DD-PBE0 on HSE06 geometries gives an Al-on-Sn substitution complexed with an Al-on-Sn substitution (AlSn–AlSn) in rutile SnO₂ (charge 0, spin 1, about C1 symmetry, nucleus: Sn with 6 O at 2.02 to 2.26 Å, 4.86 Å from the atom with the most spin) (remark: the isotropic part lacks core polarization) an isotropic ¹¹⁹Sn hyperfine coupling constant A_iso of 50.9 MHz and an anisotropic part (A∥ − a)/2 of the ¹¹⁹Sn hyperfine interaction of 2.52 MHz.